Computed values

Formula  Symmetry  System  Method  Remark  Result
clean TiN(100)  -  reaction Mo(MeCp)(CO)2(NO) → O* + C8H7MoNO2* (Mo(MeCp)(CO)2(NO) = dicarbonyl(methylcyclopentadienyl)(nitrosyl)molybdenum), 1.16 nm² cell, gas at 10 Pa  transition-state theory on r2SCAN+rVV10  this method missed its lab check on sticking probabilities  log10(net TOF / s⁻¹) at 150 °C, without competing reactions 4.2; log10(net TOF / s⁻¹) at 250 °C, without competing reactions 4.2; log10(net TOF / s⁻¹) at 350 °C, without competing reactions 4.1; log10(net TOF / s⁻¹) at 450 °C, without competing reactions 4.1
alpha-quartz SiO2  P3_221  v_O, net spin 0 μB at charge +2 and 1 μB at charge +1  DD-r2SCAN  one charge is never the lowest (negative U); one vibration describes it poorly; such values missed their lab check  electron–phonon coupling strength (Huang–Rhys factor) in charge state +2, from the geometry of charge state +1 71; effective phonon energy ħΩ in charge state +2, along the +2/+1 configuration coordinate 31 meV; electron–phonon coupling strength (Huang–Rhys factor) in charge state +1, from the geometry of charge state +2 66; effective phonon energy ħΩ in charge state +1, along the +2/+1 configuration coordinate 43 meV; PL band width W(0 K) for hole capture by the +1 state 0.74 eV